SevenNet-0 (machine-learned potential) predicts that Br substituting for Te (site 1 of 2) in Cu2CdGeSTe3 [Cm] (1 in 12) has a substitution energy E_sub of -0.44 eV.

PBEsol predicts that a neutral Pd monovacancy (VPd) (next to 10 Au and 2 Pd) in Pd3Au7 [C2/m] (30-atom cell, Au-rich) has an E_form of 0.77 eV.

MS0 gives Y3AgPd8Bi4 [I4/mmm] (remark: doubtful: it includes the strain energy of another functional's geometry) a mixing enthalpy with respect to P4/mmm YPd2Bi and P4/mmm AgPd2Bi of 8.759 meV/atom.

r2SCAN predicts that the (110) surface of MgPd2Zn [P4/mmm] (8.3 Å film) (remark: doubtful) has a N(E) within ~0.2 eV of E_F of 0.346 states/eV per atom.